The (0001) surface of melonite (NiTe2) (outermost layer Te, subsurface Ni) was studied in r2SCAN+rVV10, where its cleavage energy equals 40.2 meV/Å² and its tensile surface stress averaged over directions equals 0.9 N/m. Within r2SCAN+rVV10, the (0001) surface of C [R-3m] (ending in C over C) is found to have a cleavage energy of 25.4 meV/Å² and a tensile surface stress averaged over directions of 0.0 N/m. AuI(001) [P4_2/ncm] (outermost layer I, subsurface 2 Au) was studied in r2SCAN+rVV10, where its cleavage energy equals 18.4 meV/Å² and its tensile surface stress averaged over directions equals 0.0 N/m. C6H4AgN5(011) [P-1] (outermost layer H, subsurface CH, CH, C and CN) was studied in r2SCAN+rVV10, where its cleavage energy equals 16.6 meV/Å² and its tensile surface stress averaged over directions equals 0.2 N/m. Si2Te(010) [Cmcm] (outermost layer Te, subsurface Si) was studied in r2SCAN+rVV10, where its cleavage energy equals 20.6 meV/Å² and its tensile surface stress averaged over directions equals 0.1 N/m. Within r2SCAN+rVV10, CdI2-type ZrTe2(0001) (outermost layer Te, subsurface Zr) is found to have a cleavage energy of 21.9 meV/Å² and a tensile surface stress averaged over directions of 0.0 N/m. Within r2SCAN+rVV10, the (01-1) surface of La(H2PO2)3·H2O [P-1] (ending in H over H, 2 H, P and O) is found to have a cleavage energy of 22.4 meV/Å² and a tensile surface stress averaged over directions of 0.0 N/m. Within r2SCAN+rVV10, MnPSe3(0001) [R-3] (outermost layer 3 Se, subsurface P) is found to have a cleavage energy of 17.9 meV/Å² and a tensile surface stress averaged over directions of 0.0 N/m.